- [Cr(C2H7NO)(H2O)5]³⁺ in aqueous solution, octahedral, quartet, ligand bound by 1 alcohol O, protonated at amine N; ligand, in any protonation state: ethanolamine: ωB97M-V/SMD//B3LYP-D4 with no outer waters Wiberg bond order from Cr to the ligand's alcohol O 0.71, minimum Cr–water Wiberg bond order 0.26, largest Cr–O(water) Wiberg bond index 0.33